DFT results

HSE06 predicts that C₈H₁₁NO₇ (space group P1̄, no. 2) has a theoretical band gap of 2.7 eV.

r²SCAN gives Ba2Zn4Ga3Ge (space group P-4m2) an average QTAIM atomic volume of Ba of 26.0 Å³, an average QTAIM atomic volume of Zn of 19.0 Å³, an average QTAIM atomic volume of Ga of 22.3 Å³ and an average QTAIM atomic volume of Ge of 24.2 Å³.

r2SCAN+U gives WU₃Cs₂O₁₂ (space group C2/m, no. 12) a formation energy of -3.0 eV atom⁻¹.

r²SCAN gives GdLiOS (space group P4/nmm, no. 129) a 3p-projected electron count per S site in the occupied bands of 5.1 and a normalized first moment of the occupied S 3p projected density of states about the VBM of -1.34 eV.

r²SCAN predicts that Fe₂V₅ (space group C2/m, no. 12) has a density of states at the Fermi level of 0.70 per eV per atom.

r2SCAN+U gives LaMnO₃ (lanthanum manganite) (space group P6₃/mmc, no. 194) a minimum manganese–oxygen bond distance d_min of 1.85 Å and a minimum lanthanum–oxygen bond distance d_min of 2.42 Å.

r²SCAN gives SnPd₆La₂B (space group R3̄m, no. 166) a real part of the dielectric constant at a wavelength of 633 nm of 1.4 and an ε_2 at 633 nm of 15.

HSE06 gives RbPtIrO6 (space group P312) a theoretical band gap of 0.9 eV.

r²SCAN gives Ag₄PtBa₇ (space group Cm, no. 8) a 5p-projected electron count per Ba site in the occupied bands of 6.0, an occupied Ba 5p band center relative to the Fermi level of -14.45 eV, a 5d-projected electron count per Pt site in the occupied bands of 9.5, an occupied Pt 5d band center relative to the Fermi level of -2.97 eV, a 4d-projected electron count per Ag site in the occupied bands of 9.9 and an occupied Ag 4d band center relative to the Fermi level of -5.00 eV.

HSE06 predicts that CaPdSi (space group Pnma) has a theoretical band gap of 0.0 eV.

r²SCAN predicts that RuMnRbAs₂ (space group I4̄m2, no. 119) has an average QTAIM atomic volume of Rb of 26.3 Å³, an average QTAIM atomic volume of Mn of 12.4 Å³, an average QTAIM atomic volume of Ru of 19.6 Å³ and an average QTAIM atomic volume of As of 27.5 Å³.

r²SCAN predicts that InRh₄Sr₂Ge₃ (space group P4̄m2, no. 115) has a real part of the dielectric constant at a wavelength of 633 nm of -5.4 and an ε_2 at 633 nm of 15.